Computed values

Formula; Symmetry; System; Method; Remark; Result
La6RhCo2; P-31m; (11-20) surface, 7.0 Å film; r2SCAN meta-GGA; -; work function 2.56 eV
monoclinic Re2Mo2S5TeSe2; No. 6; -; r²SCAN+D3(BJ); -; "density 7.249 g/cm³; mean distance to the nearest neighbour 2.423 Å; lattice constant a 5.587 Å; lattice constant b 3.218 Å; lattice constant c 12.87 Å; β of the conventional cell 90.89 °"
cubic hafnium pyrovanadate; No. 205; germanium incorporated on the oxygen sublattice (next to 2 V), 1 out of 28; optB88-vdW; -; "calculated widest gap near the Fermi level 1.751 eV; calculated gap between filled and empty levels 0.402 eV"
(11-20)-oriented trigonal Ag2CaSrAs2 surface; No. 164; film thickness 8.9 Å; HISS; -; calculated smallest direct gap 0.850 eV
rhombohedral GST124; No. 160; titanium incorporated on the germanium sublattice, 1 out of 7; rVV10; doubtful: the moment doesn't fit the electron count, so bands are partly filled on this k-mesh; "net spin moment of the cell 1.536 μB; largest spin moment on one atom 0.943 μB"
monoclinic Hf4O; No. 15; -; BEEF-vdW; -; density of states within about 0.4 eV of the Fermi level 0.607 states/eV per atom
tetragonal Rh4HfLa2Ge3; No. 115; neutral rhodium-site vacancy (site 1 of 3), 30-atom supercell, referenced to the pure elements; DFT (PBEsol); -; formation energy 2.11 eV
IrRh7; Fm-3m; Ni substituting for Ir, 1 in 4; MACE-MPA-0 (machine-learned potential); -; substitution energy 0.10 eV
rhombohedral Al2Cu2Ag3; No. 160; -; DFT (PBEsol); -; density of states within about 0.4 eV of the Fermi level 0.292 states/eV per atom
(10-10)-oriented hexagonal In2PdLa3Mg3 surface; No. 189; film thickness 6.6 Å; MACE-MPA-0 (machine-learned potential); -; surface energy 0.80 J/m²
calcium metagermanate wollastonite; No. 2; platinum incorporated on the germanium sublattice (site 2 of 3), 1 out of 6; HSE06 hybrid DFT; -; substitution energy 6.49 eV
spinel zinc gallate; No. 227; hafnium incorporated on the gallium sublattice, 1 out of 8; GAM; -; substitution energy -1.60 eV